According to r2SCAN with HSE06 band edges, a vacant F site in KBi₄F₁₃ [I4̄, tetragonal] (growth environment most conducive to this defect, lattice site 2c (0, 0.5, 0.25)) (remark: further charges may be stable) has a formation energy with Fermi level at valence band top (charge +1) of -3.49 eV. At the r2SCAN with HSE06 band edges level, a vacant S site in monoclinic Cu₂SiS₃ (4a site at (0.37, 0.42, 0.12)) (remark: further charges may be stable) shows a unpaired electrons (charge 0) of 0.00, a unpaired electrons (charge -1) of 1 and a unpaired electrons (charge -2) of 0.00. According to r2SCAN+rVV10 with HSE06 band edges, I-site Se in rhombohedral BiI₃ (equilibrated with the crystal's decomposition phases) has a formation energy with Fermi level in mid gap of 0.70 eV. According to HSE06 hybrid DFT, Y-site Zr in cubic Y₂O₃ (8a site at (0, 0, 0)) (remark: further charges may be stable) has a transition level above valence band (+1/0) of 5.04 eV, a transition level below conduction band (+1/0) of 0.61 eV, a transition level above valence band (0/-1) of 5.42 eV and a transition level below conduction band (0/-1) of 0.23 eV. At the HSE06 hybrid DFT level, a (010) slab of Sr₂TmTaO₆ [P2₁/c, monoclinic] (outermost layer O, subsurface O and SrO, from the bulk band edges) (remark: 4f levels left out) shows an ionization energy of 7.26 eV. According to r2SCAN+rVV10 with HSE06 band edges, F-site S in Sn₃F₈ [P2₁/c, monoclinic] (4e (0.31, 0.04, 0.14)) has a transition level above valence band (0/-1) of 1.68 eV and a transition level below conduction band (0/-1) of 2.82 eV. According to r2SCAN with HSE06 band edges, a vacant Ga site in AgGaGeS₄ [I4̄, tetragonal] (in the growth regime where the defect forms most readily) (remark: further charges may be stable) has a formation energy with Fermi level in mid gap of 2.12 eV. At the r2SCAN with HSE06 band edges level, interstitial H in YSc₂N₃ [P3̄m1, trigonal] (in the growth regime where the defect forms most readily) shows a formation energy with Fermi level at valence band top (charge +1) of 0.46 eV and a formation energy with Fermi level at valence band top (charge 0) of 1.37 eV.